Within HSE06 on r2SCAN geometries, an In atom (bonded to 6 O; 3.79 Å from the defect) at an O vacancy (charge 0; the missing O was bonded to 2 Ga and 1 Zn; nearest metals Zn at 1.4 Å, Ga at 1.6 Å, Ga at 2.6 Å, Ga at 3.2 Å and Zn at 3.5 Å) in amorphous InGaZnO4 quenched at 3 K/ps (remark: such values missed their lab check, which had only other elements; a learned potential made the glass) is found to have a quadrupole coupling C_Q of ¹¹⁵In of 176 MHz.